Crystal & Space group & Functional & Result \\
\hline
In1 Pd2 Se3 & P$\bar{3}$m1, #164 & r²SCAN+rVV10 & ΔH$_{f}$ -0.46 eV per atom \\
Ga10 Mg1 O16(0001) slab & R3m, #160 & r2SCAN & surface energy γ 0.90 J/m^2 \\